First-principles data

Compound	Case	Method	Remark	Result
low-density a-InGaZnO4 model with ρ = 5.24 g·cm⁻³	Zn atom (bonded to 4 O; to 3 O without the defect; 3.75 Å from the defect) at interstitial H (charge -1; as H on metal; nearest metals Ga at 1.5 Å, Ga at 2.8 Å, Zn at 3.0 Å, Ga at 3.1 Å and Zn at 3.7 Å)	HSE06 on r²SCAN geometries	such values missed their lab check; a learned potential made the glass; usually not the lowest form at this charge	QCC C_Q for Zn-67 48.2 MHz
amorphous In-Ga-Zn oxide (In:Ga:Zn = 1:1:4)	Zn atom (bonded to 4 O; 3.21 Å from the defect) at an O vacancy holding two H (charge +2; as one H on metal and a hydroxyl; the missing O was bonded to 1 In and 3 Zn; nearest metals Zn at 1.9 Å, Zn at 2.0 Å, Zn at 2.4 Å, In at 2.6 Å and Ga at 3.1 Å)	LAK on r²SCAN geometries	such values missed their lab check; a learned potential made the glass; the sign means little, as η is near 1	QCC C_Q for Zn-67 -21.8 MHz
a-In-Zn-O (cation ratio In:Zn = 1:5)	Zn atom (bonded to 4 O; 3.48 Å from the defect) at interstitial H (charge -1; as H on metal; nearest metals Zn at 1.7 Å, Zn at 1.9 Å, Zn at 2.3 Å, Zn at 2.6 Å and Zn at 3.1 Å)	DFT (r2SCAN)	such values missed their lab check; a learned potential made the glass; usually not the lowest form at this charge	QCC C_Q for Zn-67 34.4 MHz; quadrupolar asymmetry 0.16